Computed values

compound & space group & system & theory & result \\
\hline
Sc$_8$Sn & I4/mmm, no. 139 & 119Sn Mössbauer spectrum & r²SCAN & isomer shift (IS) at the Sn site relative to CaSnO$_3$ or SnO$_2$ 1.60 mm/s; Sn quadrupole splitting 0.38 mm/s; principal component of the electric field gradient at the tin site -4.61 ×10²¹ V/m²; EFG asymmetry parameter η at the Sn site 0.00 \\
ordered RhSn$_{0.25}$Si$_{0.75}$ & Pm, no. 6 & - & r²SCAN & Si 3p electron count per atom (filled states) 2.6; centre of gravity of the occupied Si 3p states with respect to the Fermi energy -3.94 eV \\